crystal & system & functional & remark & result \\
\hline
otherwise H-covered silicon(001)-2×1, strained by −3.0% in-plane & reaction Cl* + H* → HCl(g) (recombinative desorption) at neighbouring atoms of two dimers in one row (Si-Cl and Si-H), 2.22 nm² supercell & r²SCAN+rVV10 & this method missed its lab check on barriers; a state with two lone dangling bonds may have a lower, spin-polarized form; the saddle may be that of another motion & reaction barrier 3.08 eV; reverse barrier from the adsorbed products 0.00 eV; energetic span δE, max(E_j − E_i) with state j after state i, desorption included 3.20 eV \\
methylated amorphous SiO2 (a model of SiOCH), with 2.8 Si-CH3 and 1.4 OH per nm², carrying the product of O-H* + RuCp2 → O-Ru(C5H5)* + CpH & reaction Ru(C5H5)* + H2 → RuH* + CpH, surface cell area 1.45 nm² & ωB97M-V//r²SCAN+rVV10 & not checked against measurements; a lower path may exist; a spin crossing wasn't calculated; its electronic state is in doubt; one patch of a glass that a learned potential made; the slab may have a lower form & activation energy from the adsorbed state 1.69 eV; apparent barrier (transition state vs. separated reactants) 1.24 eV \\